Simulation summary

Compound	Symmetry	Case	Functional	Result
orthorhombic Zn3Au2CuPd6	Cmmm, no. 65	pressure: 5 GPa	r2SCAN	maximum first-shell bond length around palladium 3.123 Å; volumetric change -2.802 %
monoclinic W4Zn3CdO16	P2, no. 3	under biaxial strain of -1% in the (100) plane	r2SCAN	mean atomic volume 11 A^3/atom
rhombohedral iron monosilicide	R-3m, no. 166	-	LDA	electronic DOS in a window of about ±0.4 eV centered on the Fermi energy 0.506 states/eV per atom
tetragonal Zn2CdMg2Te5	I-4m2, no. 119	-	HSE06	elastic-constant Debye temperature T_D 197.5 K
monoclinic ordered In0.5Al0.5Cl3	C2, no. 5	ε_biax = +1% in the (001) plane, all other strains zero	HSE06+D3	average nearest-neighbor distance 2.359 Å; shortest Cl–X distance (X in the first shell) 2.331 Å; maximum first-shell bond length around chlorine 2.532 Å
tetragonal InZn2LaMg	I-4m2, no. 119	-	PET-OMat-S (machine-learned potential)	lowest Γ-point phonon frequency excluding acoustic modes (imaginary reported as negative) 82.45 cm^-1
rhombohedral HgCaCl2	R-3m, no. 166	-	HLE16	one-third of the trace of the high-frequency dielectric tensor 2.589; long-wavelength index of refraction (isotropic average) 1.609; n_e − n_o -0.090
Fe2Co2PtNi	P4/mmm	-	PBEsol	elastic stiffness constant C13 195.5 GPa; elastic stiffness constant C33 266.7 GPa; elastic stiffness constant C44 131.6 GPa; maximum spin magnetic moment on a single atom 2.741 Bohr magnetons; Poisson's ratio ν_H in the Hill approximation 0.347